{"compound": "amorphous phase of In-Ga-Zn-O with 2:3:1 cation stoichiometry", "system": "O atom (bonded to 2 In and 1 Ga at 1.84 to 2.20 Å), defect-free quenched configuration #5", "method": "LAK on r2SCAN geometries", "remark": "such values missed their lab check; a learned potential made the glass", "¹⁷O NMR quadrupolar coupling parameter C_Q [MHz]": 4.78}
{"compound": "splitting of surface-bound HCHO into surface-bound CH2 and O on the iridium (111) surface already carrying 1.9 ethylcyclopentadienyl ligands per square nanometer", "system": "simulation cell of 1.61 nm² in the surface plane", "method": "RPBE//rev-vdW-DF2", "remark": "any barrier to entering the layer is left out", "ETS − E(gas-phase reactant) [eV]": 1.17}
{"compound": "the gas-phase dissociation La(NEtMe)2(OH) → La(NEtMe)2 + OH", "method": "r2SCAN-D4//ωB97X-D3(BJ)", "remark": "not checked against measurements", "bond cleavage energy at 0 K [eV]": 5.09}
{"compound": "Ni3Al (trinickel aluminide)", "space_group": "Pm-3m", "system": "random distribution of nickel vacancies, 5.8 per 100 lattice sites, i.e. 8% of the Ni sublattice, ferromagnetic initialization, static lattice, directionally averaged", "method": "PBEsol + Kubo-Greenwood", "remark": "spin-orbit coupling, which is left out, would probably raise it; any ferromagnetism of this host is weak, and may not be real", "spin-resolved residual resistivity for spin aligned with the starting magnetization [micro-ohm cm]": 68, "ρ0↓ (↓ = spin antiparallel to the starting moments) [micro-ohm cm]": 91}
{"compound": "hydroxylated hexagonal La2O3(0001), with 10.0 OH per nm²", "system": "surface O atom (bonded to 2 La, and to Zr of the adsorbate; 0.1 Å below the adsorbate-free surface's top heavy atom) beside the adsorbed product of the step O-H* + O-Zr(C5H5)(NMe2)2* → (O)2Zr(C5H5)(NMe2)* + HNMe2 (earlier: ZrCp(NMe2)3 binds at O-H and loses NMe2 as HNMe2), coverage 0.83 per nm²", "method": "r2SCAN ΔSCF on r2SCAN+rVV10 geometries", "remark": "its lab check passed, but had no case like this; one of several forms of this termination; the surface is metastable, as it has a lower form; the substrate's O line converged slowly; the product may have lower forms; a little less sure, as it converged slowly", "O 1s binding energy shift relative to the substrate peak [eV]": 0.36, "relaxation contribution to the O 1s chemical shift with respect to the substrate peak [eV]": 0.20}
{"compound": "indium zinc oxide (amorphous, 1 In per 3 Zn)", "system": "In atom (bonded to 5 O at 2.06 to 2.19 Å), defect-free quenched configuration #7", "method": "LAK on r2SCAN geometries", "remark": "such values missed their lab check, which had only other elements; a learned potential made the glass", "¹¹⁵In quadrupolar coupling constant C_Q [MHz]": 177}
{"compound": "Cl at the Σ5 (210)[001] symmetric tilt grain boundary in fcc Au", "system": "one solute atom per 0.76 nm²", "method": "RPBE", "remark": "the same calculation in r2SCAN missed its lab check", "min E_seg vs. substitutional solute in bulk Au (E_seg < 0: segregation favored) [eV]": -0.76}
{"compound": "cyclo[CCHCHCHCHCH]* → cyclo[CCCHCHCHCH]* + H* on Rh(100)", "method": "harmonic transition-state theory on rev-vdW-DF2", "remark": "this method missed its lab check on barriers", "log10 k_fwd (s⁻¹) at 200 °C": 9.1, "log10 k_fwd (s⁻¹) at 300 °C": 9.9, "log10 k_fwd (s⁻¹) at 400 °C": 10.4, "log10 of the reverse rate coefficient in s⁻¹ per surface site at 300 °C, for unit coverages of the reacting species": 8.1}
{"compound": "Ti-for-Mo substitution in amorphous Mo2C", "system": "mean across local environments, one per site", "method": "r²SCAN", "remark": "not checked against measurements; a learned potential made the glass; sites were chosen for an easy hop of the host's atom", "binding energy with an adjacent molybdenum vacancy, positive when binding is favorable [eV]": 0.08, "migration barrier into a neighboring Mo vacancy [eV]": 0.70, "Ea(vacancy hop) − Ea(Mo self-hop), from barrier difference minus vacancy binding [eV]": -0.44}
{"compound": "Al2SbAs", "space_group": "P-4m2", "system": "Li on Al's site, an ordered alloy", "method": "DD-RSH-CAM", "minimum Li–As interatomic distance in charge state 0 [angstrom]": 2.42, "Li off-site displacement, q = 0 [angstrom]": 0.50, "minimum Li–As interatomic distance in charge state -1 [angstrom]": 2.45, "Li off-site displacement, q = -1 [angstrom]": 0.26, "minimum Li–As interatomic distance in charge state -2 [angstrom]": 2.48, "Li off-site displacement, q = -2 [angstrom]": 0.13}
{"compound": "ZnO (zinc(II) oxide)", "system": "point defect Ba_{Zn}, charge q = 0, n_def = 1×10²⁰ cm⁻³", "method": "r2SCAN + T-matrix and Boltzmann transport", "remark": "this method missed its lab check", "⟨τph-def⁻¹⟩ at 1.5 THz (IFC perturbation only) [ns⁻¹]": 30, "⟨τph-def⁻¹⟩ at 2 THz (IFC perturbation only) [ns⁻¹]": 160, "⟨τph-def⁻¹⟩ at 3 THz (IFC perturbation only) [ns⁻¹]": 63, "⟨τph-def⁻¹⟩ at 4 THz (IFC perturbation only) [ns⁻¹]": 45}
{"compound": "AlMe2(OiPr) adsorbed on bare β-Ga2O3(010)", "system": "coverage 0.73 per nm², intact", "method": "HSE06-D3//r2SCAN+rVV10", "remark": "not checked against measurements; counts from the monomer, though the vapour can be largely dimers; the surface is metastable, as it has a lower form; at best metastable, as a reacted form is lower in r2SCAN+rVV10", "ΔE_ads (negative means binding) [eV]": -4.34}
{"compound": "cubic indium(III) oxide", "system": "Si_{In}–O_{i}, charge +2, C1 symmetry, atom: the defect's Si, with 6 O as neighbours", "method": "r²SCAN", "single-atom spring constant k_max along the stiffest direction with all other atoms clamped [eV/Å²]": 30.9, "on-site IFC (intermediate axis, other atoms fixed) [eV/Å²]": 19.1, "on-site IFC (softest axis, other atoms fixed) [eV/Å²]": 16.1}
{"compound": "amorphous phase of In-Ga-Zn-O with 1:2:1 cation stoichiometry", "system": "Ga atom (bonded to 4 O; 2.94 Å from the defect) at an O vacancy holding two H (charge +2; as one H on metal and a hydroxyl; the missing O was bonded to 2 Ga and 1 Zn; nearest metals Ga at 1.7 Å, Zn at 2.1 Å, Ga at 2.9 Å, Ga at 3.1 Å and Zn at 3.3 Å)", "method": "r²SCAN", "remark": "not checked against measurements; a learned potential made the glass; includes a lasting rearrangement of the glass; without the cell's charged background, about 0.2 eV higher per unit of positive charge; with the core hole its sign may differ", "initial-state chemical shift of the Ga 1s binding energy from its mean in the defect-free film [eV]": 0.81, "ΔEB(Ga 1s, initial state) with respect to the same site in the defect-free cell [eV]": 0.81}
{"compound": "TiSi2 (titanium disilicide)", "space_group": "Fddd", "system": "freestanding 0.87 nm thick membrane with (111) surface orientation, made, axes labelled so that a is shortest and c longest, 14-layer slab, both surfaces Si-terminated, cut plane 0.28 Å above the next Si layer, 4.4 N atoms/nm² in an ordered overlayer on the upper surface, T = 300 K, transport along [1-10]", "method": "r²SCAN", "remark": "not checked against measurements", "ballistic conductance per unit width G/W [G₀/nm]": 4.71, "Sharvin conductance per unit area [×10¹⁵ S/m²]": 0.421, "ballistic conductance per area normalized to the bulk value": 0.676, "σ/σ_bulk in the constant relaxation time approximation with τ = τ_bulk": 0.322}
{"compound": "Si-Si bond breaking in SiH2-Si by F⁻/NH4⁺ in water, edge site, ten-atom Si cage with H termination, (100)-face cluster model", "system": "3 additional explicit water molecules, 1 M preassociated etchant, associative pathway", "method": "PBE0-D3(BJ)/SMD//B3LYP-D4", "remark": "this method missed its lab check", "Gibbs free energy of the product complex relative to the separated reactants at 25 °C [kJ mol⁻¹]": 7.6}
{"compound": "β-H elimination from adsorbed CpRu(CO)2(C2H5) to CpRu(CO)2(C2H4)* + H* on Ru(0001) precovered with 7.5 CO/nm²", "system": "simulation cell of 1.59 nm² in the surface plane", "method": "harmonic transition-state theory on optB88-vdW//rev-vdW-DF2", "remark": "the same calculation in rev-vdW-DF2 missed its lab check on clean surfaces' barriers; may be too fast, as any rise to the separated fragments isn't counted", "log10 k_fwd (s⁻¹) at 200 °C": 2.6, "log10 k_fwd (s⁻¹) at 300 °C": 4.4, "log10 k_fwd (s⁻¹) at 400 °C": 5.6, "log10(reaction probability per collision from the gas) at 300 °C, site blocking by the layer ignored": 0.0}
{"compound": "GaAl3P4", "space_group": "P-43m", "system": "vanadium (V, which isn't a vacancy) on Ga's site, an ordered alloy", "method": "DD-RSH-CAM", "remark": "less sure for a partly filled d or f shell; this method missed its lab check", "acceptor level (-/0) above Ev [eV]": 1.84, "acceptor level (-/0) below Ec [eV]": 0.62}
{"compound": "2H-tungsten diselenide", "system": "N_{Se}–v_{Se}, 2H polytype, at the measured lattice, charge -1, C1 symmetry, local vibrational mode: the 4th highest of 4, mostly of atoms other than the defect's N, in a phonon gap", "method": "r²SCAN", "remark": "the ground state's spin is unsure", "kinetic energy fraction of the mode localized on a W neighbor at 1.99 Å from the defect N": 0.20, "kinetic energy fraction of the mode localized on a W neighbor at 2.01 Å from the defect N": 0.19, "kinetic energy fraction of the mode localized on a W neighbor at 2.04 Å from the defect N": 0.17}
{"compound": "Sc/Cl co-doped ZrO2 (antipolar o-phase, Pbca, 3.12% Sc on cation sites, 1.56% Cl on anion sites)", "system": "σ = 0, single SQS configuration, Zr31ScO63Cl", "method": "HSE06 on r2SCAN+rVV10 geometries", "remark": "not checked against measurements", "HOMO energy relative to the polar Pca2_1 phase, anion-aligned [eV]": -0.09, "CBM relative to the polar Pca21 phase's CBM, anion-aligned [eV]": -0.13}
{"compound": "α-quartz SiO2(0001) with 9.7 geminal silanols per nm²", "system": "etch step (*O)2SiCl2 + HCl(g) + H2O(g) → (*O)SiCl3 + *OH + H2O(g) (HCl breaking the Si-O back bond, with H2O as the proton's relay), 1.44 nm² cell", "method": "transition-state theory on HSE06-D3(BJ)//r2SCAN+rVV10 with a CCSD(T) cluster correction", "remark": "r2SCAN+rVV10 missed its lab check on barriers; a lower path may exist; a proton is already shared or passed in the adsorbed state", "log10 k (k in s⁻¹, reaction from the adsorbed state, 25 °C)": -26.9, "log10 k (k in s⁻¹, reaction from the adsorbed state, 250 °C)": -10.6, "log10 k (k in s⁻¹, reaction from the adsorbed state, 600 °C)": -1.9}
{"compound": "reaction Co(iPr-dad)2* → Co(iPr-dad)* + iPr-dad* on Co/Si-terminated CoSi(100) precovered with 15.4 Si per nm²", "system": "1.56 nm² cell, iPr-dad: 1,4-diisopropyl-1,4-diazabutadiene", "method": "RPBE//rev-vdW-DF2", "remark": "this method puts whole depositions too far uphill; the surface itself rearranges; an adsorbed state may be short-lived; the layer rearranges into a higher form than its reference, and a lower one may exist; the layer is metastable", "ΔEr (each adsorbed species calculated separately) [eV]": -2.60}
{"compound": "bare RuAl(110)", "system": "ordered monolayer of the thiol C6H6S (R-SH → RS* + ½ H2, R = phenyl), 3.99 molecules per nm², 2 per cell", "method": "rev-vdW-DF2", "remark": "not checked against measurements; r2SCAN+rVV10's magnetism here may be an artefact; a ring has leant over, and binds through its carbons", "energy of reaction per attached molecule starting from the unfunctionalised substrate and the gas (negative if downhill) [eV]": -2.50, "monolayer formation energy per unit area from the uncoated surface and the gas (negative if favourable) [eV/nm²]": -10.0}
{"compound": "ligand-exchange reaction SiH3N(CH3)2(g) + Ga(CH3)3(g) → SiH2(CH3)(N(CH3)2)(g) + GaH(CH3)2(g)", "method": "transition-state theory with Eckart tunneling on r2SCAN-D4//ωB97X-D3(BJ)", "remark": "not checked against measurements", "log10 of the bimolecular rate constant in cm³/(molecule·s) at 100 °C (high-pressure limit)": -25.2, "log10 of the bimolecular rate constant in cm³/(molecule·s) at 200 °C (high-pressure limit)": -23.2, "log10 of the bimolecular rate constant in cm³/(molecule·s) at 300 °C (high-pressure limit)": -21.9, "log10 of the bimolecular rate constant in cm³/(molecule·s) at 400 °C (high-pressure limit)": -21.0}